## Al–Pd pair (neutral atoms, isolated), lowest electronic state found, head-on collision, vs. center-of-mass energy
scalar-relativistic LDA results
remark: not checked against measurements
r_min at 1 eV: 1.621 Å
r_min at 3 eV: 1.555 Å
r_min at 10 eV: 1.413 Å
r_min at 30 eV: 1.224 Å
r_min at 100 eV: 0.988 Å
r_min at 300 eV: 0.753 Å